Simulation summary

Compound, Case, Functional, Result, observed
CdI2-type PdTe₂, -1% equibiaxial strain in (0001), DFT (PBEsol), unit-cell parameter a 3.998 angstrom; c-axis length 5.134 angstrom; volumetric mass density 8.447 g/cm^3; average nearest-neighbor distance 2.689 angstrom; minimum first-shell distance around Pd 2.689 angstrom; first-shell Pd bond distance (max.) 2.689 angstrom, "unstrained PdTe2 (Cd(OH)2 (C6) type, P-3m1): density 8.33 g/cm³ (single crystal, pycnometry); unstrained PdTe2 (Cd(OH)2 type, P-3m1): a = 4.037, c = 5.126 Å (293 K, X-ray powder diffraction)"
corundum-type In₂O₃, +3.6% equibiaxial strain in (0001), HSE06@PBE, calculated electronic band gap 1.92 eV, "unstrained In2O3 (corundum (α), R-3c): optical gap 3.7 eV"